GaAl2Zn6V3 in C2/m, under an applied pressure of 2 GPa by r2SCAN+D3(BJ) -> theoretical band gap 0.00 eV